{"compound": "a-InGaZnO₄ (cooling rate 3 K/ps)", "system": "Ga atom (bonded to 4 O; 3.31 Å from the defect) at an O vacancy (charge 0; the missing O was bonded to 2 In and 1 Ga; nearest metals Ga at 1.6 Å, In at 1.8 Å, In at 2.4 Å, Ga at 3.3 Å and Zn at 3.4 Å)", "method": "HSE06 on r²SCAN geometries", "remark": "such values missed their lab check; a learned potential made the glass", "NQCC C_Q for Ga-71 [MHz]": -18.4}